Simulation summary

Calculations on Ta2Nb2W4B3C (Cm) with PET-OMat-S (machine-learned potential) yield an E_form of -0.29 eV atom⁻¹. Calculations on GaAlN2 (P3m1) (+2.4% biaxial strain in the (10-10) plane, other dimensions held) with DFT-PBEsol yield an energy relative to the unstrained structure of 16.73 meV/atom and an average in-plane normal stress (+ tensile, − compressive) of 10.24 GPa. Calculations on MgAl₂ZrO₆ (P-3m1) with DFT (LDA) yield a calculated lowest direct bandgap of 1.730 eV. Calculations on Zr₆Ti₄CuAg (I4/mmm) with DFT-r2SCAN yield a theoretical density of 6.363 g/cm³, an average nearest-neighbour interatomic distance of 2.986 Å, a cell parameter a of 4.393 Å, a unit-cell edge length c of 24.62 Å, a mean separation ⟨d⟩ between silver and its 12 closest neighbors of 3.005 Å and a mean separation ⟨d⟩ between copper and its 12 closest neighbors of 3.005 Å. With DFT-r2SCAN, we obtain for Ir₅Pt₃ (P4/mmm) (on the lattice of Ir5Rh3) (remark: without LO-TO splitting) a highest Γ-point phonon frequency of 218 cm^-1. With DFT-PBEsol, we obtain for Ti₄Zn (I4/mmm) (-1.2% biaxial strain in the (100) plane) a frequency of the lowest Γ-point optical mode (negative values denote imaginary frequencies) of 109.1 cm^-1. Calculations on TiMo₂Ga₉ (Fmmm) with DFT-HSE06 yield a calculated VBM–CBM gap of 0.00 eV. Calculations on RuIr₃ (Cmmm) with DFT-r2SCAN yield an e-ph coupling constant of 0.466 and an electronic mean free path ℓ at room temperature of 7.372 nm.